compound	case	functional	remark	result
(2×1)-reconstructed Si(100) carrying one H on every dimer atom	etch step (*Si)2SiCl2 + Cl2(g) → (*Si)SiCl3 + *SiCl (Cl2 breaking the Si-Si back bond; once the site has reacted with 1 HCl), A = 1.18 nm² per surface cell	rev-vdW-DF2//r2SCAN+rVV10	not checked against measurements	adsorption energy of the reactant in the initial state, negative when bound -0.26 eV; reaction energy ΔEr from the isolated reactants to the product -2.00 eV; reaction energy relative to the separated reactants, at the most favorable site found -2.31 eV
α-cristobalite SiO2(101) with 4.9 × 10¹⁴ F atoms per cm²	ligand transfer F* + BCl3 → Cl* + BFCl2, which hands Cl to a top Si atom (originally bonded to 3 O and 1 F), A = 1.63 nm² per surface cell	r2SCAN+rVV10	not checked against measurements	adsorption energy of the reactant in the initial state, negative when bound -0.34 eV; E_rxn, isolated reactants to isolated products -0.07 eV; reaction energy from the separated reactants to the adsorbed products, before desorption -0.41 eV; desorption energy of the gaseous reaction product 0.34 eV